Simulation summary

Crystal, Symmetry, Case, Functional, Volume strain ε_V [%]
Ge5SSe3Te, R3m, at 8 GPa, DFT (PBEsol), -11.17
Ruddlesden–Popper O7Sr3V2, -, 4.5 GPa, DFT (r2SCAN), -2.711
NaTiS2, P-3m1, at 15 GPa, DFT (r2SCAN), -14.60
NiPdPt2Sc4, No. 166, 8 GPa, DFT (r2SCAN), -5.113